We ran DFT (LDA) on a sheet of Sn3Se2S4 (P-1) (2 layers) (remark: doubtful) and found that its average electron effective mass is 0.34 mₑ.
When S4TeZn5 (I-4, No. 82) is calculated with HISS, the average electron effective mass is 0.19 mₑ.
When Cd3HgMg2O6 (P1, No. 1) is calculated with DFT-r2SCAN, the average electron effective mass is 0.20 mₑ.
When Br6GeTlY (P312, No. 149) is calculated with DFT-PBEsol, the average electron effective mass is 0.89 mₑ.
When Cd2F6KRb (Fm-3m, No. 225) is calculated with WC, the average electron effective mass is 0.44 mₑ.
We ran DFT (LDA) on Cd2MgS3TeZn (Cm, No. 8) and found that its average electron effective mass is 0.15 mₑ.
We ran rVV10 on an atomically thin sheet of Ge4SSe3 (P2_1/m, No. 11) (N = 2 layers) and found that its average electron effective mass is 0.19 mₑ.
We ran rVV10 on an atomically thin sheet of BiBrS (P2_1/m, No. 11) (N = 3 layers) and found that its average electron effective mass is 0.23 mₑ.